Computed values

Crystal & Space group & Theory & Result \\
\hline
BiFe$_{6}$O$_{26}$P$_{6}$ & Pm, no. 6 & r2SCAN+U & mean Bader charge (Bi) 2.14 e; mean Bader charge (Fe) 2.02 e; mean Bader charge (P) 3.89 e; mean Bader charge (O) -1.44 e \\
MgAg2Zn6 & Immm & DFT (r2SCAN) & mean Bader charge (Mg) 1.56 e; mean Bader charge (Ag) -0.25 e; mean Bader charge (Zn) -0.18 e \\
CuY$_{3}$GeS$_{7}$ & P6$_{3}$, no. 173 & DFT (r2SCAN) & mean Bader charge (Y) 2.05 e; mean Bader charge (Cu) 0.38 e; mean Bader charge (Ge) 1.44 e; mean Bader charge (S) -1.14 e \\
YCoZn4 & Pmma & DFT (r2SCAN) & mean Bader charge (Y) 1.60 e; mean Bader charge (Co) -0.64 e; mean Bader charge (Zn) -0.24 e \\
ThOI & R-3m & r2SCAN+rVV10 & mean Bader charge (Th) 2.17 e; mean Bader charge (O) -1.44 e; mean Bader charge (I) -0.65 e \\
La$_{6}$CoIr$_{2}$Au intermetallic & R3, no. 146 & DFT (r2SCAN) & mean Bader charge (La) 1.17 e; mean Bader charge (Co) -1.58 e; mean Bader charge (Ir) -1.98 e; mean Bader charge (Au) -1.49 e \\
CaPtSn2 & P21/m & DFT (r2SCAN) & mean Bader charge (Ca) 1.44 e; mean Bader charge (Pt) -1.54 e; mean Bader charge (Sn) 0.05 e \\
Cs2RbVO4 & P21/m & DFT (r2SCAN) & mean Bader charge (Cs) 0.86 e; mean Bader charge (Rb) 0.85 e; mean Bader charge (V) 2.21 e; mean Bader charge (O) -1.19 e \\
VCr$_{2}$Co$_{5}$ intermetallic & I4/mmm, no. 139 & DFT (r2SCAN) & mean Bader charge (V) 1.02 e; mean Bader charge (Cr) 0.48 e; mean Bader charge (Co) -0.39 e \\
Nb12Pd3In & Pmmm & DFT (r2SCAN) & mean Bader charge (Nb) 0.46 e; mean Bader charge (Pd) -1.56 e; mean Bader charge (In) -0.84 e \\
ScPSe2S2 & P-1 & r2SCAN+rVV10 & mean Bader charge (Sc) 1.83 e; mean Bader charge (P) 0.99 e; mean Bader charge (Se) -0.53 e; mean Bader charge (S) -0.88 e \\
Sr$_{2}$MgIr intermetallic & R3m, no. 160 & r2SCAN+rVV10 & mean Bader charge (Sr) 1.04 e; mean Bader charge (Mg) 1.21 e; mean Bader charge (Ir) -3.28 e \\
Mg$_{2}$Pt intermetallic & I4/mcm, no. 140 & DFT (r2SCAN) & mean Bader charge (Mg) 1.46 e; mean Bader charge (Pt) -2.93 e \\
ScZrMnCo$_{3}$ intermetallic & R3m, no. 160 & DFT (r2SCAN) & mean Bader charge (Sc) 1.45 e; mean Bader charge (Zr) 1.33 e; mean Bader charge (Mn) -0.22 e; mean Bader charge (Co) -0.85 e \\
Ba3Ta2MoO9 & P-3m1 & r2SCAN+U & mean Bader charge (Ba) 1.57 e; mean Bader charge (Ta) 2.80 e; mean Bader charge (Mo) 1.91 e; mean Bader charge (O) -1.36 e \\
Mg6AgAl2 & P-62m & DFT (r2SCAN) & mean Bader charge (Mg) 1.42 e; mean Bader charge (Ag) -3.10 e; mean Bader charge (Al) -2.70 e \\